According to RPBE on r2SCAN geometries, yttrium in place of an tantalum atom in amorphous Ta2N (mean over sites) (remark: not checked against measurements; a learned potential made the glass; some hops end in hardly any well; only 2 sites gave a value; sites were chosen for an easy hop of the host's atom) has a migration energy for exchange with a neighbouring Ta vacancy of 0.55 eV.

At the PBEsol on r2SCAN geometries level, beryllium in place of an tantalum atom in amorphous TaN (mean over sites) (remark: not checked against measurements; a learned potential made the glass; some hops don't start from their lowest state; some hops end in hardly any well; sites were chosen for an easy hop of the host's atom) shows a migration energy for exchange with a neighbouring Ta vacancy of 0.86 eV.

At the RPBE on r2SCAN geometries level, ruthenium in place of an tantalum atom in amorphous TaN (mean over sites) (remark: not checked against measurements; a learned potential made the glass; some hops don't start from their lowest state; sites were chosen for an easy hop of the host's atom) shows a migration energy for exchange with a neighbouring Ta vacancy of 0.57 eV.

According to PBEsol on r2SCAN geometries, gold in place of an tantalum atom in amorphous Ta36Si14N50 (mean over sites) (remark: not checked against measurements; a learned potential made the glass; the glass settled further at some sites; only 1 site gave a value; sites were chosen for an easy hop of the host's atom) has a migration energy for exchange with a neighbouring Ta vacancy of 0.41 eV.

At the PBEsol on r2SCAN geometries level, zirconium in place of an tantalum atom in amorphous TaN (mean over sites) (remark: not checked against measurements; a learned potential made the glass; some hops don't start from their lowest state; sites were chosen for an easy hop of the host's atom) shows a migration energy for exchange with a neighbouring Ta vacancy of 0.96 eV.

At the PBEsol on r2SCAN geometries level, tungsten in place of an tantalum atom in amorphous Ta4N (mean over sites) (remark: not checked against measurements; a learned potential made the glass; sites were chosen for an easy hop of the host's atom) shows a migration energy for exchange with a neighbouring Ta vacancy of 1.18 eV.

According to PBEsol on r2SCAN geometries, Ag on Ta's site in amorphous Ta4N5 (mean over sites) (remark: not checked against measurements; a learned potential made the glass; only 1 site gave a value; sites were chosen for an easy hop of the host's atom) has a migration energy for exchange with a neighbouring Ta vacancy of 1.23 eV.

According to PBEsol on r2SCAN geometries, tin in place of an tantalum atom in amorphous Ta75Si25 (mean over sites) (remark: not checked against measurements; a learned potential made the glass; some hops end in hardly any well; only 2 sites gave a value; sites were chosen for an easy hop of the host's atom) has a migration energy for exchange with a neighbouring Ta vacancy of 0.39 eV and an activation energy of the vacancy hop relative to that of Ta itself (difference in barriers minus vacancy binding) of -0.27 eV.

According to r2SCAN, ruthenium in place of an tantalum atom in amorphous Ta50N32O18 (mean over sites) (remark: not checked against measurements; a learned potential made the glass; the electronic state varies in some hops; sites were chosen for an easy hop of the host's atom) has a migration energy for exchange with a neighbouring Ta vacancy of 1.80 eV.

At the PBEsol on r2SCAN geometries level, silicon in place of an tantalum atom in amorphous Ta50Si20N30 (mean over sites) (remark: not checked against measurements; a learned potential made the glass; some hops end in hardly any well; sites were chosen for an easy hop of the host's atom) shows a migration energy for exchange with a neighbouring Ta vacancy of 0.74 eV.